First-principles data

Within r²SCAN, ScCu5 (space group F-43m) is found to have a DOS within ~0.2 eV of E$_{F}$ of 0.592 states/eV per atom. Ga$_{4}$Ta$_{2}$Sc (space group I4/mmm, No. 139) (-1.5% (001) biaxial strain) was studied in LDA+SOC, where its DOS within ~0.2 eV of E$_{F}$ equals 0.374 states/eV per atom, its strain energy E$_{s}$ equals 7.124 meV per atom and its mean in-plane normal stress in the tension-positive convention equals -4.787 GPa. Within vdW-DF-cx, PbAs (space group P6$_{3}$/mmc, No. 194) is found to have a DOS within ~0.2 eV of E$_{F}$ of 0.447 states/eV per atom and a Fermi velocity averaged over the Fermi surface of 6.445 10⁵ m/s. Within r²SCAN, Re$_{4}$Ta$_{3}$Si (space group Pmmm, No. 47) is found to have a DOS within ~0.2 eV of E$_{F}$ of 0.484 states/eV per atom. W$_{3}$Ta$_{2}$ (space group R-3m, No. 166) (-3% [0001] uniaxial strain) was studied in vdW-DF-cx, where its DOS within ~0.2 eV of E$_{F}$ equals 0.511 states/eV per atom, its strain energy E$_{s}$ equals 14.89 meV per atom and its uniaxial stress (tension positive) equals -10.16 GPa. Nb$_{3}$HfC$_{2}$P$_{2}$ (space group P3m1, No. 156) was studied in LDA (VWN), where its DOS within ~0.2 eV of E$_{F}$ equals 0.251 states/eV per atom. Within HISS, InAg2SnBi (space group C2/m) is found to have a DOS within ~0.2 eV of E$_{F}$ of 0.339 states/eV per atom. Within OFR2, Na$_{2}$SiSTe$_{2}$ (space group I4mm, No. 107) (remark: doubtful) is found to have a DOS within ~0.2 eV of E$_{F}$ of 0.260 states/eV per atom.